Computed values

| Compound | Functional | Result |
|---|---|---|
| Fm-3m SrF2(111) on I41/amd ThSiO4(100) | r2SCAN+rVV10 | work of interfacial separation 1.10 J m⁻²; d_min (film–substrate) 2.30 Å; interface dipole potential -0.186 eV |
| cubic Si(100) on an orthorhombic Y3TaO7(010) substrate, coincidence cell 2 | r2SCAN+rVV10 with HSE06 band edges | valence band discontinuity ΔEv (positive if higher in Si) 3.16 eV; conduction band discontinuity ΔEc (positive if higher in Si) -0.788 eV |